Computed values

When CsNO$_{2}$ (cesium nitrite) (Imm2, #44) is calculated with hybrid DFT (HSE06), the calculated min. direct gap is 4.585 eV.
When Ti2TaBi (P4/mmm) is calculated with hybrid DFT (HSE06), the lowest q = 0 optical phonon frequency ν$_{opt}$ (minus sign if imaginary) is 103.0 cm⁻¹.
We ran DFT (LDA) on Ca$_{3}$PdAs$_{4}$ (Immm, #71) (cell parameters taken from Sr$_{3}$PdAs$_{4}$) and found that its density of states within about 0.2 eV of the Fermi energy is 0.354 states/eV per atom.
When Hf3N4 (amorphous) is measured, the static permittivity is 30 (film, grown by atomic layer deposition). We ran DFT (PBEsol) on Th3P4-type hafnium(IV) nitride (+3% axial strain in the [110] direction) (remark: doubtful) and found that its static dielectric constant κ is 39.7.
When YbMn$_{2}$Sb$_{2}$ (P$\bar{3}$m1, #164) is calculated with DFT (r2SCAN) (remark: not the ground state), the lowest q = 0 optical phonon frequency ν$_{opt}$ (minus sign if imaginary) is 71.08 cm⁻¹.
When CsInF2Cl2 (P4/mmm) is calculated with PBEsol+D3(BJ), the median energy of optical excitations is 9.915 eV.
We ran r²SCAN+D3(BJ) on SrCdAsI (R-3m) (+2% biaxial strain in the (0001) plane) and found that its calculated band gap E$_{g}$ is 0.90 eV.
When Ti$_{2}$VCN$_{2}$ (I4/mmm, #139) is calculated with DFT (PBEsol), the elastic stiffness constant C$_{33}$ is 578.5 GPa, the elastic stiffness constant C$_{44}$ is 171.2 GPa, the Voigt-Reuss-Hill Poisson ratio ν$_{VRH}$ is 0.226, the v$_{L}$ (polycrystal) is 10.06 km s⁻¹, the speed of sound (shear waves, polycrystal) is 5.990 km s⁻¹ and the elastic-constant Debye temperature T$_{D}$ is 943.8 K.